DFT results

When an O atom (bonded to 3 Ga; 3.04 Å from the defect) at interstitial H (charge -1; as H on metal; nearest metals Zn at 1.6 Å, Ga at 1.7 Å, Ga at 3.0 Å, Ga at 3.1 Å and Ga at 3.6 Å) in amorphous gallium zinc oxide with an atomic Ga:Zn ratio of 5:1 is calculated with r²SCAN (remark: such values missed their lab check; a learned potential made the glass; usually not the lowest form at this charge), the ¹⁷O NMR quadrupolar coupling parameter C_Q is 6.29 MHz and the EFG asymmetry parameter η is 0.22. When an O atom (bonded to 3 Ga; 3.23 Å from the defect) at an O vacancy (charge 0; the missing O was bonded to 3 Ga; nearest metals Ga at 1.4 Å, Ga at 1.6 Å, Ga at 2.8 Å, Ga at 3.2 Å and Ga at 3.4 Å) in amorphous indium gallium oxide with an atomic In:Ga ratio of 1:5 is calculated with LAK on r2SCAN geometries (remark: such values missed their lab check; a learned potential made the glass), the ¹⁷O NMR quadrupolar coupling parameter C_Q is 4.21 MHz. We ran LAK on r2SCAN geometries on an O atom (bonded to 2 In and 1 Ga; 2.83 Å from the defect) at an O vacancy (charge +2; the missing O was bonded to 3 Ga; nearest metals Ga at 1.9 Å, Ga at 2.1 Å, Ga at 2.4 Å, Ga at 3.1 Å and In at 3.3 Å) in amorphous In-Ga oxide (In:Ga = 1:2) (remark: such values missed their lab check; a learned potential made the glass) and found that its ¹⁷O NMR quadrupolar coupling parameter C_Q is 5.83 MHz. When an O atom (bonded to 3 In and 1 Ga; 2.78 Å from the defect) at an O vacancy (charge 0; the missing O was bonded to 1 In and 2 Ga; nearest metals Ga at 1.5 Å, In at 2.1 Å, Ga at 2.1 Å, In at 3.0 Å and In at 3.5 Å) in amorphous indium gallium oxide with an atomic In:Ga ratio of 2:1 is calculated with r²SCAN (remark: such values missed their lab check; a learned potential made the glass), the ¹⁷O NMR quadrupolar coupling parameter C_Q is 2.24 MHz and the EFG asymmetry parameter η is 0.67. We ran r²SCAN on an O atom (bonded to 1 Ga and 3 Zn at 1.94 to 2.05 Å) in amorphous gallium zinc oxide with an atomic Ga:Zn ratio of 1:1 (undefected host, quenched structure no. 6) (remark: such values missed their lab check; a learned potential made the glass) and found that its ¹⁷O NMR quadrupolar coupling parameter C_Q is 1.56 MHz and its EFG asymmetry parameter η is 0.64. We ran HSE06 on r2SCAN geometries on an O atom (bonded to 2 In and 2 Ga; 2.92 Å from the defect) at interstitial H (charge -1; as H on metal; nearest metals In at 1.9 Å, Ga at 1.9 Å, Zn at 2.6 Å, Ga at 2.8 Å and Zn at 3.1 Å) in amorphous multicomponent oxide with In, Ga and Zn cations in a mole ratio of 1:4:1 (remark: such values missed their lab check; a learned potential made the glass; usually not the lowest form at this charge; includes a lasting rearrangement of the glass) and found that its ¹⁷O NMR quadrupolar coupling parameter C_Q is -3.19 MHz. We ran r²SCAN on an O atom (bonded to 4 In at 2.05 to 2.45 Å) in amorphous In-Zn oxide (In:Zn = 2:1) (defect-free, quenched sample 3) (remark: such values missed their lab check; a learned potential made the glass) and found that its ¹⁷O NMR quadrupolar coupling parameter C_Q is -2.60 MHz and its EFG asymmetry parameter η is 0.83. When an O atom (bonded to 2 In, 1 Ga and 1 Zn; 3.47 Å from the defect) at an O vacancy with two H 3.6 and 3.9 Å away (charge +2; as one H on metal and a hydroxyl; the missing O was bonded to 1 In and 3 Zn; the metals nearest to the vacant site are Zn at 1.7 Å, Zn at 2.2 Å, Zn at 2.2 Å, In at 2.5 Å and Zn at 3.0 Å) in amorphous In-Ga-Zn oxide (In:Ga:Zn = 2:1:3) is calculated with HSE06 on r2SCAN geometries (remark: such values missed their lab check; a learned potential made the glass), the ¹⁷O NMR quadrupolar coupling parameter C_Q is -2.83 MHz.